First-principles data

formula; case; theory; remark; result
clean (111) surface of platinum; one impact of a neutral 14.3 eV Xe atom, 45° off normal, 0 K slab, initial line of flight 1.72 and 1.99 Å from two outermost-layer Pt atoms; r2SCAN molecular dynamics; one trajectory, not a mean; "kinetic energy of the atoms that stay (at the run's end, after 323 fs) 2.36 eV; gain in potential energy (at the run's end, after 323 fs) 1.99 eV; energy carried off by the damping that stands for the surrounding solid (at the run's end, after 323 fs) 0.98 eV"
SiO2 (amorphous, 1.4 free OH/nm²); one impact of a neutral 25 eV Ar atom, incident along the normal, on a line that passes 1.52 Å from O 3.6 Å below the top and 1.12 Å from O 6.3 Å below the top, slab at 0 K; r2SCAN molecular dynamics; "the total energy wasn't well conserved; one trajectory, not a mean; a learned potential made the glass"; "kinetic energy of the atoms that stay (at the run's end, after 577 fs) 2.73 eV; gain in potential energy (at the run's end, after 577 fs) 2.26 eV; energy carried off by the damping that stands for the surrounding solid (at the run's end, after 577 fs) 19.52 eV"
amorphous Si3N4 with NH2 and NH (rearranged configuration); one impact of a neutral 25 eV Ar atom, incident along the normal, on a line that passes 1.32 Å from N 3.1 Å below the top and 1.86 Å from N 2.8 Å below the top, slab at 0 K; r2SCAN molecular dynamics; "one trajectory, not a mean; a learned potential made the glass"; "kinetic energy of the atoms that stay (at the run's end, after 243 fs) 5.19 eV; gain in potential energy (at the run's end, after 243 fs) 5.73 eV; energy carried off by the damping that stands for the surrounding solid (at the run's end, after 243 fs) 11.05 eV"
clean (110) surface of tungsten; one impact of a neutral 25 eV Ar atom, incident along the normal, on a line that passes 1.57 Å from W at the top and 1.69 Å from W at the top, slab at 0 K; r2SCAN molecular dynamics; one trajectory, not a mean; "kinetic energy of the atoms that stay (at the run's end, after 416 fs) 6.86 eV; gain in potential energy (at the run's end, after 416 fs) 6.38 eV; energy carried off by the damping that stands for the surrounding solid (at the run's end, after 416 fs) 6.55 eV"
clean (111) surface of copper; one impact of a neutral 15 eV Ar atom, incident along the normal, on a line that passes 0.71 Å from Cu at the top and 1.90 Å from Cu at the top, slab at 0 K; r2SCAN molecular dynamics; one trajectory, not a mean; "kinetic energy of the atoms that stay (at the run's end, after 205 fs) 5.46 eV; gain in potential energy (at the run's end, after 205 fs) 3.73 eV; energy carried off by the damping that stands for the surrounding solid (at the run's end, after 205 fs) 1.91 eV"
graphite(0001); one impact of a neutral 14 eV Ar atom, incident at 60° from the normal, on a line that passes 1.38 Å from C at the top and 1.31 Å from C at the top, slab at 0 K; r2SCAN molecular dynamics; one trajectory, not a mean; "kinetic energy of the atoms that stay (at the run's end, after 201 fs) 2.08 eV; gain in potential energy (at the run's end, after 201 fs) 1.69 eV; energy carried off by the damping that stands for the surrounding solid (at the run's end, after 201 fs) 0.95 eV"
fluorinated monoclinic HfO2(-111), with 18.3 F per nm²; one impact of a neutral 5 eV Cl atom, incident along the normal, on a line that passes 1.14 Å from F 1.0 Å above the top and 1.30 Å from Hf 0.5 Å below the top, slab at 0 K; r2SCAN molecular dynamics; "the total energy wasn't well conserved; one trajectory, not a mean"; "kinetic energy of the atoms that stay (at the run's end, after 394 fs) 1.92 eV; gain in potential energy (at the run's end, after 394 fs) 1.56 eV; energy carried off by the damping that stands for the surrounding solid (at the run's end, after 394 fs) 1.54 eV"
one-layer-thick 2D MoS2; one impact of a neutral 25 eV H atom, incident along the normal, on a line that passes 1.44 Å from S at the top and 1.89 Å from S at the top, slab at 0 K; r2SCAN molecular dynamics; "the error in the total energy is over a tenth of the energy lost; one trajectory, not a mean"; "kinetic energy of the atoms that stay (at the run's end, after 76 fs) 0.01 eV; gain in potential energy (at the run's end, after 76 fs) 0.02 eV; energy carried off by the damping that stands for the surrounding solid (at the run's end, after 76 fs) 0.00 eV"